Simulation summary

Q: What does r2SCAN give for Ru substituting for Mo at the (211) twin boundary in C11b MoSi2 (one solute atom per 0.85 nm²) (remark: not checked against measurements)?
A: The segregation energy at the most stable site, relative to a substitutional site in bulk MoSi2 (negative = favorable segregation) is -0.55 eV.

Q: What does r2SCAN give for Ru replacing Si at the coincidence heterointerface of the tetragonal polymorph of MoSi2, (110) face, and the Ti-terminated (111) face of TiN (substituting for Si 1.4 Å from the interface plane, one solute atom per 0.71 nm², matched at 4:9 surface cells, rotated by 0.1°, TiN strained by 0.9% and 0.6%) (remark: not checked against measurements; an idealized interface, with no sites tried inside the TiN; may not be fully relaxed)?
A: The energy of the segregated solute minus that of the solute on a substitutional site in bulk MoSi2 is -1.64 eV.

Q: What does r2SCAN give for tetragonal MoSi2(110) ∥ Ti(0001) coincidence interface with Al on an Si site (substituting for Si 3.5 Å from the interface plane, one solute atom per 0.71 nm², matched at 4:9 surface cells, rotated by 0.1°, Ti strained by 2.8% and 2.5%) (remark: not checked against measurements; an idealized interface, with no sites tried inside the Ti; a lower structure may exist)?
A: The energy of the segregated solute minus that of the solute on a substitutional site in bulk MoSi2 is 0.32 eV.

Task: estimate the RPBE result for C substituting for Si at the coincidence interface of tetragonal MoSi2(110) with O-terminated α-quartz SiO2(0001) (one solute atom per 1.59 nm², matched at 9:7 surface cells, rotated by 19°, SiO2 strained by 4.4% and 4%) (remark: not checked against measurements; an idealized interface, with no sites tried inside the SiO2; the partner has distorted; the solute relaxes over 1 Å off that site).
Answer: segregation energy at the most stable site, relative to a substitutional site in bulk MoSi2 (negative = favorable segregation) -2.21 eV

Task: estimate the PBEsol result for Cu on Si at the coincident-site interface of tetragonal MoSi2 (110) and β Si3N4 (0001) (one solute atom per 0.53 nm², matched at 3:1 surface cells, rotated by 29.9°, Si3N4 strained by 3.1% and 2.8%) (remark: not checked against measurements; an idealized interface, with no sites tried inside the Si3N4).
Answer: segregation energy at the most stable site, relative to a substitutional site in bulk MoSi2 (negative = favorable segregation) 0.22 eV